Calculated properties

When a Zn atom (bonded to 5 O; to 4 O without the defect; 3.53 Å from the defect) at an O vacancy with one H 4.1 Å away (charge +1; as H on metal; the missing O was bonded to 2 Ga and 1 Zn; the metals nearest to the vacant site are Zn at 2.0 Å, Ga at 2.5 Å, Ga at 3.3 Å, In at 3.6 Å and In at 3.7 Å) in low-density amorphous InGaZnO4 (4.75 g/cm³) is calculated with LAK on r²SCAN geometries (remark: such values missed their lab check; a learned potential made the glass; includes a lasting rearrangement of the glass), the nuclear quadrupole coupling constant C_Q of ⁶⁷Zn is 18.7 MHz.

We ran TASK on N-on-O substitutional defect near the amorphous Al2O3/amorphous InGaZn4O7 heterointerface (3-coordinated site (all Al) in amorphous Al2O3, 5.2 Å away from interface 1) (remark: one site in one model; the same calculation in HSE06 missed its lab check) and found that its Et − Ev (+1/-1), a-InGaZn4O7 is 1.07 eV.

We ran r²SCAN on r²SCAN+rVV10 geometries on the reaction Si-Si + H2 → Si-H + H-Si of one molecule with one Si-Si bond in hydrogenated silicon-rich silicon nitride (SRN, a-SiN:H, H atomic fraction 13%) represented by Si52N56H16 (single representative site, bond length 2.43 Å, nearest neighbors 1 H, 2 N and 1 Si for the attacked Si and 3 N and 1 Si for the leaving Si, whose other bonds lie at 91°, 98° and 145° to the breaking bond) (remark: the same calculation in r2SCAN+rVV10 missed its lab check on reaction energies; the glass is a bond-switching model) and found that its ΔE_rxn (vs. free molecule + empty glass, negative = favourable) is 0.09 eV.

When CCHCHCC/Mo5Si3(110) (Si-terminated) is calculated with optB88-vdW//rev-vdW-DF2 (remark: the same calculation in rev-vdW-DF2 missed its lab check), the formation energy w.r.t. CH4(g) + H2(g) is 6.66 eV.